| Crystal | Symmetry | System | Method | Remark | Result |
|---|---|---|---|---|---|
| a bilayer of ZrSSe (S-Zr-Se from the bottom) on SnSe2 in AbC CaB stacking | - | sites lettered from the bottom, anions in capitals, strained to a common lattice | HSE06-D3(BJ) on r2SCAN+rVV10 geometries | not checked against measurements; sensitive to the layer spacing, which this method didn't relax | total energy relative to the AbC AbC-stacked bilayer 119.57 meV per unit cell |
| cubic BAs | F-43m | Ti on B's site, in its lowest form at each charge | r²SCAN | not checked against measurements | lowest principal value of the force dipole tensor at defect charge q = +1, Fermi level at the top of the valence band (positive when it dilates the crystal) -1.2 eV; intermediate principal value of the elastic dipole tensor (positive = expansive) for charge state +1, Fermi level at the VBM 20.1 eV; most positive principal value of the elastic dipole tensor for charge state +1, Fermi level pinned at the VBM (positive for an expansive defect) 20.1 eV |